{"compound": "CaNiGeH", "space_group": "No. 129", "method": "r²SCAN", "imaginary part of the interband dielectric function at 3 eV": 6.4, "imaginary part of the interband dielectric function at 5 eV": 6.4}
{"compound": "Ca2MgCu3", "space_group": "No. 194", "method": "r²SCAN", "imaginary part of the interband dielectric function at 3 eV": 5.6, "imaginary part of the interband dielectric function at 5 eV": 3.7}
{"compound": "ScHfAu4", "space_group": "No. 123", "method": "r²SCAN", "imaginary part of the interband dielectric function at 3 eV": 15, "imaginary part of the interband dielectric function at 5 eV": 12}
{"compound": "Sr4Pd2Pt", "space_group": "No. 166", "method": "r²SCAN", "imaginary part of the interband dielectric function at 3 eV": 6.9, "imaginary part of the interband dielectric function at 5 eV": 3.6}
{"compound": "Zr2Pt2Au", "space_group": "No. 127", "method": "r²SCAN", "imaginary part of the interband dielectric function at 3 eV": 15, "imaginary part of the interband dielectric function at 5 eV": 9.4}
{"compound": "Hf2Rh3Ga", "space_group": "No. 164", "method": "r²SCAN", "imaginary part of the interband dielectric function at 3 eV": 15, "imaginary part of the interband dielectric function at 5 eV": 13}
{"compound": "ScTi2PtN", "space_group": "I4/mcm", "method": "r²SCAN", "imaginary part of the interband dielectric function at 3 eV": 14, "imaginary part of the interband dielectric function at 5 eV": 11}
{"compound": "CaPt5Si3", "space_group": "No. 63", "method": "r²SCAN", "imaginary part of the interband dielectric function at 3 eV": 11, "imaginary part of the interband dielectric function at 5 eV": 7.0}
{"compound": "Ba2InBiSb", "space_group": "No. 11", "method": "r²SCAN+rVV10", "imaginary part of the interband dielectric function at 3 eV": 13, "imaginary part of the interband dielectric function at 5 eV": 6.5}
{"compound": "SrMg2Ga6", "space_group": "No. 71", "method": "r²SCAN", "imaginary part of the interband dielectric function at 0.5 eV": 36, "imaginary part of the interband dielectric function at 0.75 eV": 26, "imaginary part of the interband dielectric function at 1 eV": 16, "imaginary part of the interband dielectric function at 1.25 eV": 18, "imaginary part of the interband dielectric function at 1.5 eV": 25, "imaginary part of the interband dielectric function at 2 eV": 39}
{"compound": "CrRuGa", "space_group": "No. 107", "method": "r²SCAN", "imaginary part of the interband dielectric function at 3 eV": 21, "imaginary part of the interband dielectric function at 5 eV": 11}
{"compound": "ScNiAs2", "space_group": "P4/nmm", "method": "r²SCAN", "imaginary part of the interband dielectric function at 3 eV": 13, "imaginary part of the interband dielectric function at 5 eV": 7.2}